DFT results

Cu2TiSe3 in C2/m, at 300 K / DFT (r2SCAN) / frequency at 50% cumulative lattice thermal conductivity for 100 nm grains: 41 cm⁻¹ / frequency at 90% cumulative lattice thermal conductivity for 100 nm grains: 115 cm⁻¹